First-principles data

Crystal & Case & Method & Remark & Adsorption energy before reaction (negative if bound) [eV] & Reaction energy (from the separated reactants to the product) [eV] \\
\hline
H-covered Si(001)-2×1 with rebonded SB steps & reaction GeH2(g) + H* → GeH3* (insertion in a surface bond) at a surface Si atom that is rebonded to a step, 4.73 nm² cell & HSE06-D3(BJ)//r²SCAN+rVV10 & not checked against measurements & -1.11 & -2.31 \\